In2YAlN4 in Pm was studied in GW (G0W0 from PBE), where its calculated band gap equals 1.00 eV.
Within DFT (PBEsol), Nb2WMo2 in R-3m ((0001) in-plane biaxial strain of -1%) is found to have a calculated band gap of 0.00 eV.
PbGeCS in P3m1 (-1.5% biaxial strain in the (0001) plane) was studied in r2SCAN+D3(BJ), where its calculated band gap equals 0.00 eV.
Within r2SCAN+SOC, YSc2AlN4 in R3m is found to have a calculated band gap of 0.59 eV.
AgLiTa2O6 in Cmmm was studied in HSE06@PBE, where its calculated band gap equals 3.52 eV.
InAlN2 in R-3m was studied in DFT (PBEsol), where its calculated band gap equals 1.94 eV. Experimentally, Al0.5In0.5N (alloy, wurtzite, P63mc) has an optical gap of 2.56 eV (film, sputtered on sapphire, degenerate n-type 10^20-10^21 cm-3, Burstein-Moss shifted).
Within PBE+D3(BJ), In6P5As in C222 ((001) plane strained biaxially by +3%, remaining dimensions unchanged) (remark: doubtful: so small a gap may close between the k-points) is found to have a calculated band gap of 0.07 eV.
Within HSE06 hybrid DFT, BeHfSi in P63/mmc is found to have a calculated band gap of 0.00 eV.